First-principles data

PBEsol run on Th₄Os₃ (I4̄3d) finished: direction-averaged CLTE (PBEsol, full QHA, T = 300 K) = 9.0 ppm/K, proportion of the expansion from γ > 0 modes offset by γ < 0 modes at room temperature in PBEsol = 0.0 %, PBEsol thermal expansion mismatch with 8 × 10⁻⁶/K (average linear coefficient from 300 to 1000 K) = 0.6 ppm/K
r2SCAN run on beta-K2SO4-type Cs₂ZnCl₄ finished: magnetic moment per atom = 0.00 Bohr magnetons per atom
HSE06 run on ZnGaSnP3 (Cc) finished: magnetic moment per atom = 0.00 Bohr magnetons per atom
PBEsol run on RbBe₂F₅ (P31m) finished: highest thin-film figure of merit for energy harvesting (e31,f²/ε) = 0.1 GPa